Calculated properties

Calculations on Ce2SeF4 [R-3m] with r2SCAN+U shifted to the HSE06 gap yield an onset of direct absorption at 1 per μm of 3.93 eV, a computed onset above band gap of 0.00 eV, an onset of direct absorption at 10 per μm of 5.27 eV, a direct absorption at 589 nm of 0.00 per μm and an efficiency of an ideal solar cell 0.5 μm thick by direct absorption of 0.1 %.